{"compound": "the aqueous cleavage of the Ge-Si bond of GeHF2-SiH3 (a cluster model of SiGe) by HF", "system": "3 further explicit waters, etchant at 1 mol/L, direct path with no adduct", "method": "ωB97M-V/SMD//B3LYP-D4", "remark": "this method missed its lab check; ωB97M-V's barriers for Ge and SiGe are far above those from measured etch rates", "gas-phase electronic part of the Gibbs energy barrier at 25 °C [kJ/mol]": 156.1, "continuum solvation part of the Gibbs energy barrier at 25 °C [kJ/mol]": -13.8, "zero-point part of the Gibbs energy barrier at 25 °C [kJ/mol]": -3.8, "thermal enthalpy part of the Gibbs energy barrier at 25 °C [kJ/mol]": 2.7, "entropic (-TΔS) part of the Gibbs energy barrier at 25 °C [kJ/mol]": 44.8}
{"compound": "Si wet-etch reaction in which two HF molecules cleave the Si-Si bond of the model cluster SiH(SiH3)2-SiH3 in water", "system": "3 additional explicit water molecules, 1 M preassociated etchant, associative pathway", "method": "ωB97M-V/SMD//B3LYP-D4", "remark": "this method missed its lab check", "gas-phase electronic part of the Gibbs energy barrier at 25 °C [kJ/mol]": 161.9, "continuum solvation part of the Gibbs energy barrier at 25 °C [kJ/mol]": -77.8, "zero-point part of the Gibbs energy barrier at 25 °C [kJ/mol]": -1.9, "thermal enthalpy part of the Gibbs energy barrier at 25 °C [kJ/mol]": 1.5, "entropic (-TΔS) part of the Gibbs energy barrier at 25 °C [kJ/mol]": 49.2}
{"compound": "aqueous-phase reaction of H3PO4 with Ge(GeH3)3–OH (germanium cluster model) that breaks the Ge–O bond", "system": "associative pathway, 3 additional explicit waters, etchant concentration 1 mol/L", "method": "ωB97M-V/SMD//B3LYP-D4", "remark": "this method missed its lab check; rough, as its top isn't a saddle", "gas-phase electronic part of the Gibbs energy barrier at 25 °C [kJ/mol]": -30.1, "continuum solvation part of the Gibbs energy barrier at 25 °C [kJ/mol]": 14.7, "zero-point part of the Gibbs energy barrier at 25 °C [kJ/mol]": 7.2, "thermal enthalpy part of the Gibbs energy barrier at 25 °C [kJ/mol]": 0.7, "entropic (-TΔS) part of the Gibbs energy barrier at 25 °C [kJ/mol]": 56.6}
{"compound": "the aqueous oxidation of the Si-Si bond of Si(SiH3)2(OH)-SiH3 (a cluster model of silicon) by H2O2", "system": "1 further explicit water, etchant at 1 mol/L, multistep oxidation", "method": "ωB97M-V/SMD//B3LYP-D4", "remark": "this method missed its lab check", "gas-phase electronic part of the Gibbs energy barrier at 25 °C [kJ/mol]": 74.5, "continuum solvation part of the Gibbs energy barrier at 25 °C [kJ/mol]": -6.4, "zero-point part of the Gibbs energy barrier at 25 °C [kJ/mol]": 0.8, "thermal enthalpy part of the Gibbs energy barrier at 25 °C [kJ/mol]": -4.4, "entropic (-TΔS) part of the Gibbs energy barrier at 25 °C [kJ/mol]": 58.6}
{"compound": "OH⁻-mediated Si–Si scission of SiH(GeH3)(SiH3)-SiH3 (a cluster representing SiGe) in aqueous medium", "system": "associative pathway, 3 additional explicit waters, etchant concentration 1 mol/L", "method": "ωB97M-V/SMD//B3LYP-D4", "remark": "this method missed its lab check", "gas-phase electronic part of the Gibbs energy barrier at 25 °C [kJ/mol]": -80.7, "continuum solvation part of the Gibbs energy barrier at 25 °C [kJ/mol]": 77.2, "zero-point part of the Gibbs energy barrier at 25 °C [kJ/mol]": 11.1, "thermal enthalpy part of the Gibbs energy barrier at 25 °C [kJ/mol]": -0.5, "entropic (-TΔS) part of the Gibbs energy barrier at 25 °C [kJ/mol]": 53.9}
{"compound": "OH⁻-induced Si–O bond scission in Si(OSiH3)(CH3)2–OSiH3 (low-k OSG cluster model) in aqueous solution", "system": "associative pathway, 3 additional explicit waters, etchant concentration 1 mol/L", "method": "ωB97M-V/SMD//B3LYP-D4", "remark": "this method missed its lab check", "gas-phase electronic part of the Gibbs energy barrier at 25 °C [kJ/mol]": -77.8, "continuum solvation part of the Gibbs energy barrier at 25 °C [kJ/mol]": 67.3, "zero-point part of the Gibbs energy barrier at 25 °C [kJ/mol]": 14.5, "thermal enthalpy part of the Gibbs energy barrier at 25 °C [kJ/mol]": -4.5, "entropic (-TΔS) part of the Gibbs energy barrier at 25 °C [kJ/mol]": 63.5}
{"compound": "solution-phase Si-Si bond oxidation of SiH2(SiH3)-SiH3 (Si cluster model, oxidizer: H2O2, solvent: water)", "system": "3 more waters included explicitly, 1 mol dm⁻³ etchant, oxidation proceeds stepwise", "method": "ωB97M-V/SMD//B3LYP-D4", "remark": "this method missed its lab check", "gas-phase electronic part of the Gibbs energy barrier at 25 °C [kJ/mol]": 67.6, "continuum solvation part of the Gibbs energy barrier at 25 °C [kJ/mol]": 15.2, "zero-point part of the Gibbs energy barrier at 25 °C [kJ/mol]": -1.6, "thermal enthalpy part of the Gibbs energy barrier at 25 °C [kJ/mol]": -2.9, "entropic (-TΔS) part of the Gibbs energy barrier at 25 °C [kJ/mol]": 56.3}
{"compound": "aqueous cleavage of the Si-N bond of Si(SiH3)(NH2)2-NHSiH3 (a cluster model of silicon-rich nitride) by OH⁻", "system": "associative pathway, 3 additional explicit waters, etchant concentration 1 mol/L", "method": "ωB97M-V/SMD//B3LYP-D4", "remark": "this method missed its lab check; ωB97M-V's Si-N barriers are far below those from measured etch rates", "gas-phase electronic part of the Gibbs energy barrier at 25 °C [kJ/mol]": -66.8, "continuum solvation part of the Gibbs energy barrier at 25 °C [kJ/mol]": 42.6, "zero-point part of the Gibbs energy barrier at 25 °C [kJ/mol]": 11.9, "thermal enthalpy part of the Gibbs energy barrier at 25 °C [kJ/mol]": -6.6, "entropic (-TΔS) part of the Gibbs energy barrier at 25 °C [kJ/mol]": 69.5}